First-principles data

We ran MEAM (force field) on the (110) surface plane of orthorhombic Pt3Cu intermetallic in Pmmm, orthorhombic (4.5 Å thick film) and found that its γ_surf is 1.66 J/m2.
When a (11-20)-oriented rhombohedral sodium indium sulfide NaInS2 surface in R-3m, rhombohedral (5.7 Å thick film) is calculated with GGA-PBEsol, the γ_surf is 0.60 J/m2.
We ran EAM (force field) on the (010) surface of Pd2Al in Pnma (6.2 Å film) (remark: doubtful: this method may have relaxed the cell to another structure than the given one) and found that its γ_surf is 1.43 J/m2.
When a (0001)-oriented delta-Ni2Al3 surface in P-3m1, trigonal (14.7 Å thick film) is calculated with PW91, the γ_surf is 1.78 J/m2.
We ran GGA-PBE on the (001) surface of Hf2ZrC3 in Immm (14.9 Å film) and found that its γ_surf is 3.57 J/m2.
When the (001) surface of Co3Ni2Si10 in C2/m (8.0 Å film) is calculated with LDA, the γ_surf is 2.16 J/m2.
We ran PBE+D3 on a (110)-oriented cubic zinc telluride surface (4.4 Å thick film) (remark: doubtful: it includes the strain energy of another functional's geometry) and found that its γ_surf is 0.36 J/m2. Experimentally, it has a surface energy of 0.56 J/m² ((110) face, fracture energy, fracture experiments).
We ran PBE+D3 on a (110)-oriented orthorhombic cesium lithium chloride Cs2LiCl3 surface in Cmcm, orthorhombic (8.4 Å thick film) (remark: doubtful: it includes the strain energy of another functional's geometry) and found that its γ_surf is 0.28 J/m2.
When a (10-11)-oriented rhombohedral dimolybdenum nitride surface in R-3m, rhombohedral (7.3 Å thick film) is calculated with LDA, the γ_surf is 2.76 J/m2.
We ran PET-OMat-S (machine-learned potential) on the (010) surface of In2GaAlSb4 in Cm (6.8 Å film) and found that its γ_surf is 0.42 J/m2.
When a (11-20)-oriented rhombohedral HfCaNP surface in R3m, rhombohedral (5.3 Å thick film) is calculated with GGA-PBE, the γ_surf is 1.06 J/m2.
When a (100)-oriented monoclinic Te5Se surface in C2, monoclinic (17.5 Å thick film) is calculated with GGA-PBE, the γ_surf is 0.40 J/m2.